First-principles data

Re (P63/mmc), W on Re's site at the I2 stacking fault on (0001) | r²SCAN (remark: this method missed its lab check) | Δγ per 1% of sites (dilute random solution estimate): -15.7 mJ/m²